Calculated properties

cubic MgTiNiCu (F4̄3m, #216) / DFT-r2SCAN / formation energy -0.16 eV per atom
trigonal SrLaNi₂Sb₂ (P3̄m1, #164) / DFT-r2SCAN / density 6.606 g/cm³ / mean distance to the nearest neighbour 2.787 Å / lattice constant a 4.359 Å / lattice constant c 8.976 Å / mean distance from the Ni site to its 3 nearest neighbours 2.522 Å
SiGe2 (Pnnm) / HSE12s / volume 18.0 Å³ per atom
wurtzite ZnS, +0.75% shear, axes [0001] and [11̄00] / Stillinger-Weber (force field) / energy relative to the unstrained cell 0.071 meV/atom / shear stress 0.151 GPa
trigonal CsK₂ScP₂O₈ (P3̄m1, #164) / DFT-HSE06 / lattice constant a 5.501 Å / lattice constant c 7.981 Å / density 3.541 g/cm³ / mean distance to the nearest neighbour 1.870 Å; vs measured: a = 5.484, c = 7.916 Å (glaserite type)
tetragonal Li₂MgZnSb₂ (P4̄m2, #115) / DFT-PBEsol (remark: doubtful) / electron effective mass 0.10 electron masses
NbTa7 (P4/mmm) / PET-OMat-S (machine-learned potential) / shear modulus (Hill average) 31.01 GPa / Young's modulus (Hill average) 88.11 GPa / elastic constant C11 226.7 GPa / elastic constant C12 163.9 GPa / elastic constant C13 163.8 GPa / elastic constant C33 226.9 GPa
orthorhombic Pb₂Sn₂SSe₃ (Pmm2, #25), -0.75% uniaxial strain parallel to [010] / DFT-PBEsol / volume 26.4 Å³ per atom
Zn5S2SeTe2 (R3m) / r2SCAN+D3(BJ)-ATM / volume 23.4 Å³ per atom
tetragonal FePdCu₂ (P4mm, #99), -2% uniaxial strain parallel to [100] / DFT-r2SCAN (remark: without LO-TO splitting) / highest zone-center phonon 256 cm⁻¹
orthorhombic Na₂InBi (Cmcm, #63) / HISS / calculated band gap 0.00 eV
TiRuCoGa (F-43m) / DFT-r2SCAN (remark: without LO-TO splitting) / highest zone-center phonon 265 cm⁻¹